formula; space group; theory; average DOS within approximately ±0.4 eV of the Fermi level [states/eV per atom]
WMoRuCo5; C2; HSE06; 0.460